Calculations on Ba2ZrSe2S2 (I4/mmm) with r²SCAN+rVV10 yield a root-mean-square displacement of Ba along one axis at 0 K of 0.043 Å, a root-mean-square displacement of Zr along one axis at 0 K of 0.038 Å, a root-mean-square displacement of Se along one axis at 0 K of 0.049 Å and a root-mean-square displacement of S along one axis at 0 K of 0.057 Å.
With r²SCAN, we obtain for YMg2Cr3S8 (R-3m) a root-mean-square displacement of Y along one axis at 0 K of 0.042 Å, a root-mean-square displacement of Mg along one axis at 0 K of 0.057 Å, a root-mean-square displacement of Cr along one axis at 0 K of 0.042 Å and a root-mean-square displacement of S along one axis at 0 K of 0.050 Å.
With r²SCAN, we obtain for post-perovskite CaRhO3 a root-mean-square displacement of Ca along one axis at 0 K of 0.046 Å, a root-mean-square displacement of Rh along one axis at 0 K of 0.029 Å and a root-mean-square displacement of O along one axis at 0 K of 0.053 Å.
Calculations on alpha-Ta2C (P-3m1) with r²SCAN yield a root-mean-square displacement of Ta along one axis at 0 K of 0.025 Å and a root-mean-square displacement of C along one axis at 0 K of 0.048 Å.
Calculations on BaSbAsO6 (P312) with r²SCAN yield a root-mean-square displacement of Ba along one axis at 0 K of 0.038 Å, a root-mean-square displacement of Sb along one axis at 0 K of 0.031 Å, a root-mean-square displacement of As along one axis at 0 K of 0.034 Å and a root-mean-square displacement of O along one axis at 0 K of 0.055 Å.
Calculations on ThSe2 (Pnma) with r²SCAN+rVV10 yield a root-mean-square displacement of Th along one axis at 0 K of 0.032 Å and a root-mean-square displacement of Se along one axis at 0 K of 0.042 Å.
Calculations on gamma-Sn3N4 with r²SCAN yield a root-mean-square displacement of Sn along one axis at 0 K of 0.030 Å and a root-mean-square displacement of N along one axis at 0 K of 0.050 Å.
Calculations on Y2Hf2O7 pyrochlore with r²SCAN yield a root-mean-square displacement of Y along one axis at 0 K of 0.042 Å, a root-mean-square displacement of Hf along one axis at 0 K of 0.028 Å and a root-mean-square displacement of O along one axis at 0 K of 0.057 Å.
With r²SCAN+rVV10, we obtain for Cs2ZrSe3 (Cmcm) a root-mean-square displacement of Cs along one axis at 0 K of 0.053 Å, a root-mean-square displacement of Zr along one axis at 0 K of 0.040 Å and a root-mean-square displacement of Se along one axis at 0 K of 0.053 Å.
Calculations on BiPdTe (P2_13) with r²SCAN+rVV10 yield a root-mean-square displacement of Bi along one axis at 0 K of 0.034 Å, a root-mean-square displacement of Pd along one axis at 0 K of 0.038 Å and a root-mean-square displacement of Te along one axis at 0 K of 0.037 Å.
With r²SCAN+U, we obtain for MgMnO2 (R-3m) a root-mean-square displacement of Mg along one axis at 0 K of 0.049 Å, a root-mean-square displacement of Mn along one axis at 0 K of 0.042 Å and a root-mean-square displacement of O along one axis at 0 K of 0.054 Å.
With r²SCAN+rVV10, we obtain for SrAl2Te2Se2 (Cccm) a root-mean-square displacement of Sr along one axis at 0 K of 0.052 Å, a root-mean-square displacement of Al along one axis at 0 K of 0.054 Å, a root-mean-square displacement of Te along one axis at 0 K of 0.041 Å and a root-mean-square displacement of Se along one axis at 0 K of 0.047 Å.
Calculations on Y3In3TiS8 (R-3m) with r²SCAN+rVV10 yield a root-mean-square displacement of Y along one axis at 0 K of 0.041 Å, a root-mean-square displacement of In along one axis at 0 K of 0.056 Å, a root-mean-square displacement of Ti along one axis at 0 K of 0.048 Å and a root-mean-square displacement of S along one axis at 0 K of 0.053 Å.
With r²SCAN+rVV10, we obtain for BiAl2Se4 (P4/nnc) a root-mean-square displacement of Bi along one axis at 0 K of 0.037 Å, a root-mean-square displacement of Al along one axis at 0 K of 0.053 Å and a root-mean-square displacement of Se along one axis at 0 K of 0.045 Å.
Calculations on BiScO3 (Pnma) with r²SCAN yield a root-mean-square displacement of Bi along one axis at 0 K of 0.033 Å, a root-mean-square displacement of Sc along one axis at 0 K of 0.041 Å and a root-mean-square displacement of O along one axis at 0 K of 0.060 Å.
Calculations on Gd2Ir2O7 (Fd-3m) with r²SCAN yield a root-mean-square displacement of Gd along one axis at 0 K of 0.033 Å, a root-mean-square displacement of Ir along one axis at 0 K of 0.024 Å and a root-mean-square displacement of O along one axis at 0 K of 0.053 Å.
Calculations on La2Co2AlC (Immm) with r²SCAN yield a root-mean-square displacement of La along one axis at 0 K of 0.038 Å, a root-mean-square displacement of Co along one axis at 0 K of 0.045 Å, a root-mean-square displacement of Al along one axis at 0 K of 0.054 Å and a root-mean-square displacement of C along one axis at 0 K of 0.060 Å.
With r²SCAN, we obtain for NaGaGe2O6 (C2/c) a root-mean-square displacement of Na along one axis at 0 K of 0.066 Å, a root-mean-square displacement of Ga along one axis at 0 K of 0.037 Å, a root-mean-square displacement of Ge along one axis at 0 K of 0.035 Å and a root-mean-square displacement of O along one axis at 0 K of 0.057 Å.
Calculations on Cu2SiTe3 (Cc) with r²SCAN+rVV10 yield a root-mean-square displacement of Cu along one axis at 0 K of 0.051 Å, a root-mean-square displacement of Si along one axis at 0 K of 0.051 Å and a root-mean-square displacement of Te along one axis at 0 K of 0.039 Å.
With r²SCAN+rVV10, we obtain for K4HgSb2 (R-3m) a root-mean-square displacement of K along one axis at 0 K of 0.073 Å, a root-mean-square displacement of Hg along one axis at 0 K of 0.046 Å and a root-mean-square displacement of Sb along one axis at 0 K of 0.049 Å.
Calculations on Ba3La2(CO3)5F2 (C2/m) with r²SCAN yield a root-mean-square displacement of Ba along one axis at 0 K of 0.039 Å, a root-mean-square displacement of La along one axis at 0 K of 0.033 Å, a root-mean-square displacement of C along one axis at 0 K of 0.052 Å, a root-mean-square displacement of O along one axis at 0 K of 0.064 Å and a root-mean-square displacement of F along one axis at 0 K of 0.071 Å.
Calculations on Ca3BiO6 (R-3) with r²SCAN yield a root-mean-square displacement of Ca along one axis at 0 K of 0.049 Å, a root-mean-square displacement of Bi along one axis at 0 K of 0.031 Å and a root-mean-square displacement of O along one axis at 0 K of 0.061 Å.
With r²SCAN, we obtain for CuGeF6 (P-1) a root-mean-square displacement of Cu along one axis at 0 K of 0.043 Å, a root-mean-square displacement of Ge along one axis at 0 K of 0.037 Å and a root-mean-square displacement of F along one axis at 0 K of 0.063 Å.
With r²SCAN, we obtain for MgBe2S3 (Cc) a root-mean-square displacement of Mg along one axis at 0 K of 0.057 Å, a root-mean-square displacement of Be along one axis at 0 K of 0.068 Å and a root-mean-square displacement of S along one axis at 0 K of 0.049 Å.